{"formula": "Mg in place of one Cu atom 1.8 Å below the Cu(100) surface", "xc": "BEEF-vdW on rescaled rev-vdW-DF2 geometries", "remark": "the same calculation in rev-vdW-DF2 missed its lab check on pure metals", "E_sub (Mg replacing Cu, solid Mg and Cu as references) [eV]": -0.18, "energy of segregation from the corresponding site 5.4 Å deep to this site (negative if favorable) [eV]": -0.01}
{"formula": "amorphous SiO2 with 4.1 OH per nm²", "case": "Sn atom (in a molecule with no bond to the surface; bonded to 4 N) of intact adsorbed Sn(NMe2)4, coverage 0.69 per nm²", "xc": "PBEsol ΔSCF on r2SCAN+rVV10 geometries", "remark": "its lab check passed, but had no case like this; one small patch, and a learned potential made the glass; the surface is metastable, as it has a lower form; its calibration, in a metal, may not carry over; at best metastable, as a reacted form is lower", "Sn 3d5/2 XPS peak position on a binding-energy scale zeroed at the adsorbate-free surface's vacuum level and calibrated with one measured line [eV]": 492.20}
{"formula": "Si-N bond breaking by H2O (H₃PO₄-assisted, aqueous, Si3N4 cluster model SiF₃-N(SiH₃)₂)", "case": "extra explicit waters: 3, etchant: 1 M, mechanism: associative", "xc": "r2SCAN-D4/SMD//B3LYP-D4", "remark": "this method missed its lab check; the change with temperature is unreliable; a lower path may exist; ωB97M-V's Si-N barriers are far below those from measured etch rates", "log10 of the reaction rate per bond in 1/s from the Eyring equation at 80 °C with 1 M etchant": 5.8, "log10 of the reaction rate per bond in 1/s from the Eyring equation at 160 °C with 1 M etchant": 5.3}
{"formula": "In-terminated InP(001) capped with HfO₂", "case": "O atom (bonded to 3 Hf at 2.04 to 2.09 Å; 5.0 Å into the amorphous HfO2 from the interface) in a stack", "xc": "HSE06 ΔSCF", "remark": "atoms' shifts narrowly missed their lab check; one small model of the interface", "O 1s core-electron binding energy shift (ΔCEBE), with the a-HfO₂ interior average set to zero [eV]": -0.07}